We ran r²SCAN on a freestanding NW (wire axis ∥ [001], D = 0.48 nm) of Mo2N (I4_1/amd, tetragonal) (12 atoms per unit cell, composition Mo8N4, T = 300 K, transport along the wire axis) (remark: not checked against measurements; magnetic here, unlike the bulk, perhaps spuriously) and found that its ballistic conductance at -0.2 eV relative to the Fermi level is 2.65 G₀, its ballistic conductance at -0.1 eV relative to the Fermi level is 2.77 G₀, its ballistic conductance at +0.1 eV relative to the Fermi level is 2.21 G₀ and its ballistic conductance at +0.2 eV relative to the Fermi level is 3.47 G₀. We ran RPBE//rev-vdW-DF2 on the reaction Ir(acac)(CO)2* → Ir(acac)(CO)* + CO* on Ir(111) (acac: acetylacetonate) and found that its energy barrier for the surface reaction from the adsorbed initial state is 0.79 eV and its ETS − E(gas-phase reactant) is -0.18 eV. We ran PBEsol on ZrO2 (Pca2₁) doped with Ti at 6.25% of the cation sublattice (-1% biaxially strained (111) film, disorder represented by a single Zr30Ti2O64 SQS, concerted polarization flip, polar and spacer layers exchanging roles) (remark: the same calculation in r2SCAN+rVV10 missed its lab check; real films switch at far lower fields) and found that its intrinsic coercive field for forward switching, from the steepest slope of the energy path is 9.9 MV/cm and its intrinsic coercive field for backward switching, from the steepest slope of the energy path is 9.8 MV/cm. We ran ωB97M-V//ωB97X-D3(BJ) on the gas-phase ion-pair formation e⁻ + n-C5H12 → nPr⁺ (rearranged) + C2H5⁻ + e⁻ (parent molecule: pentane) (remark: not checked against measurements) and found that its thermochemical threshold Eth(0 K) is 11.04 eV. We ran transition-state theory on optB88-vdW//r2SCAN+rVV10 on MoOCl4 adsorbed on a full inhibitor layer of bis(dimethylamino)dimethylsilane (bound by SiMe2(NMe2)2 + H* → SiC4H12N* + C2H7N; 1.8 per nm²) on OH-terminated amorphous Al2O3 (7.2 OH nm⁻²) (in-plane cell area 1.11 nm²) (remark: not checked against measurements; one patch of a glass that a learned potential made; the slab has a lower form; with estimated vibrations) and found that its Ea(molecular desorption, 400 °C) in the Arrhenius rate law is 0.77 eV, its log10 of the rate constant for non-dissociative desorption in s⁻¹ at 250 °C is 9.1, its log10 of the rate constant for non-dissociative desorption in s⁻¹ at 400 °C is 10.8 and its log10 of the rate constant for non-dissociative desorption in s⁻¹ at 550 °C is 11.9. We ran scalar-relativistic r2SCAN on the isolated neutral Rb–In diatomic system (lowest state identified, negative values mean the indium end is negative) and found that its dipole at 1.3 Å internuclear separation is -6.71 D, its dipole at 1.4 Å internuclear separation is -7.07 D, its dipole at 1.5 Å internuclear separation is -7.31 D, its dipole at 1.6 Å internuclear separation is -7.46 D, its dipole at 1.8 Å internuclear separation is -7.56 D and its dipole at 2 Å internuclear separation is -7.56 D. We ran RPBE//rev-vdW-DF2 on a (10-11) slab of Al3Ni2 (P-3m1, trigonal) (outer planes as cut: Al/Al2/Ni/Ni at depths of 0.0/0.1/1.4/1.5 Å, axes: 4.0 × 4.0 × 4.9 Å) (remark: not checked against measurements) and found that its specific surface energy (at mid-range chemical potentials) is 1.36 J/m^2. We ran scalar-relativistic ωB97M-V on the isolated neutral N–Bi diatomic system (different orbitals for different spins, lowest state found) (remark: unlike r2SCAN's) and found that its number of unpaired electrons (nα − nβ) at r = 0.45 Å is 0.00 and its number of unpaired electrons (nα − nβ) at r = 0.5 Å is 0.00.